First-principles data

When Na₄SeS₃ [#156] is calculated with mTASK, the theoretical energy gap is 2.53 eV.
When the (110) NiCuTe surface [#216] (8.2 Å film) is calculated with HSE, the theoretical energy gap is 0.00 eV.
We ran HSE on the (100) LaZnSi surface [#119] (4.2 Å film) and found that its theoretical energy gap is 0.29 eV.
When the (110) surface of ScHfIrCu [F-43m] (6.8 Å film) is calculated with vdW-DF-cx, the theoretical energy gap is 0.00 eV.
When Fe₄Rh₅Cu [#123] is calculated with HISS, the theoretical energy gap is 0.00 eV.
We ran HSE on 3R-MoS2 [R3m] and found that its theoretical energy gap is 1.45 eV.
We ran r²SCAN+SOC on Y6ZnSe5 [C2/m] and found that its theoretical energy gap is 0.00 eV.
We ran HSE on Cu₂InSeS₂ [#9] and found that its theoretical energy gap is 0.00 eV.